DFT results

## Cd2SO (P-4m2)
PBEsol results
atomic volume: 20.1 Å³/atom

## Hf3ZrCN3 (Immm)
r2SCAN results
E_f: -1.75 eV per atom

## CuSi2P3 (Imm2), -2% biaxial strain in the (100) plane
PET-OMAD-S (machine-learned potential) results
mean κ_lat (T = 300 K): 23.00 W m-1 K-1
isotopically pure lattice thermal conductivity κ_pure at 300 K, averaged over x, y and z: 23.37 W m-1 K-1

## NiCu2In (P4/mmm)
PBEsol results
ρ(300 K): 7.6 micro-ohm cm

## wolframite-type InTaO4, +0.5% biaxial strain in the (001) plane
PBEsol results
minimum optical phonon frequency ω_min at the Γ point (imaginary modes negative): 104.3 1/cm

## Nb2CrMn (Fm-3m), on the lattice of Nb2CrRu
PBEsol results
density of states N(E) averaged over approximately EF ± 0.2 eV: 0.825 states/eV per atom
largest single-site spin moment (m_max): 0.002 μB

## Li2MgSnS4 (P2/m), on the lattice of Li2MgSnSe4
PBEsol results
minimum optical phonon frequency ω_min at the Γ point (imaginary modes negative): -71.60 1/cm

## Zn2HgSTe2 (Imm2), on the lattice of Cd2HgSTe2
GW (G0W0@HSE06) results
calculated band gap: 0.97 eV

## SrCaAg4 (Cm)
PBEsol results
density of states N(E) averaged over approximately EF ± 0.4 eV: 0.384 states/eV per atom
maximum zone-centre phonon frequency ω_max of the modelled cell: 165.1 1/cm
mixing energy relative to CaAg2 and SrAg2 in the Imma structure: 6.133 meV/atom

## HgMnSe2 (R3m)
optB88-vdW results
remark: not the ground state
density of states N(E) averaged over approximately EF ± 0.2 eV: 0.065 states/eV per atom
electron spin polarization in an energy window around EF: 41.38 %
largest single-site spin moment (m_max): 4.328 μB

## ZrRhAl5 (P4/mmm)
HSE06 results
minimum optical phonon frequency ω_min at the Γ point (imaginary modes negative): 149.7 1/cm

## Ba2Ga3Si (P6/mmm), -1% biaxial strain in the (11-20) plane
rSCAN results
calculated band gap: 0.00 eV

## delta′-NbN (P63/mmc), +0.5% biaxial strain in the (11-20) plane
HSE06 results
minimum optical phonon frequency ω_min at the Γ point (imaginary modes negative): 177.0 1/cm

## SrCaAlNbO6 (F-43m)
r2SCAN+D3(BJ)-ATM results
orientationally averaged electronic relative permittivity εr,∞: 4.245
static refractive index n(0) averaged over directions: 2.060
ne − no: 0.000

## primitive-mixed CuAu Cu2ZnSnS4, -1.2% biaxial strain in the (001) plane
r2SCAN results
minimum optical phonon frequency ω_min at the Γ point (imaginary modes negative): 68.23 1/cm

## LaCO (C2/m)
RS-DDH+SOC results
calculated band gap: 5.02 eV

## AgAsCO (P21/m)
LDA results
E_f: 0.02 eV per atom

## FrAgS (Cmcm)
GAM results
orientationally averaged electronic relative permittivity εr,∞: 4.018
static refractive index n(0) averaged over directions: 2.005

## Rb4SeTe (R-3m)
mBEEF results
E_f: -1.20 eV per atom

## In4GaAl3P8 (P-4m2)
r2SCAN results
remark: doubtful
electron band mass: 0.36 m_0

## AuCu3 (I4/mmm)
PBEsol+SOC results
calculated band gap: 0.00 eV
experiment: AuCu3 (Fm-3m): band gap = 0 eV (a metal, no gap)

## CaFeS2O8 (C2/m)
AM05+U+SOC results
remark: doubtful
directionally averaged hole effective mass (harmonic mean): 8.508 m_0

## CuInSn (P63mc)
r2SCAN results
atomic volume: 21.6 Å³/atom

## Hg2Zn3STe4 (R3m)
PET-OMAD-S+D3(BJ) (machine-learned potential) results
minimum optical phonon frequency ω_min at the Γ point (imaginary modes negative): 16.26 1/cm